| compound | case | method | remark | isotropic ⁶⁹Ga hyperfine coupling [MHz] | principal ⁶⁹Ga hyperfine value (smallest in size) [MHz] | principal ⁶⁹Ga hyperfine value (middle in size) [MHz] | principal ⁶⁹Ga hyperfine value (largest in size) [MHz] |
|---|---|---|---|---|---|---|---|
| amorphous ternary oxide containing gallium and zinc in a mole ratio of 1 to 1 | Ga atom (neighbours O at 1.80, 1.84, 1.87 and 1.91 Å; nearest metal Zn at 3.09 Å; 4.81 Å from the defect) at an O vacancy holding one H (charge 0; as H on metal; the missing O was bonded to 3 Ga; nearest metals Ga at 1.6 Å, Ga at 2.0 Å, Ga at 2.1 Å, Zn at 3.2 Å and Zn at 3.3 Å) | r2SCAN meta-GGA | not checked against measurements; a learned potential made the glass; it may ionize in a larger cell; this method's Ga and In couplings were 30 to 70% too small in two measured radicals; the isotropic part lacks core polarization; this form is never the stable one in HSE06 | 40.7 | 38.8 | 39.3 | 44.2 |